DFT results

We ran DFT (PBEsol) on a neutral Zr vacancy in Zr2RuGa8 [P4/mmm] (44-atom cell) and found that its electronic density of states near the Fermi level (within about 0.4 eV) is 0.364 states/eV per atom.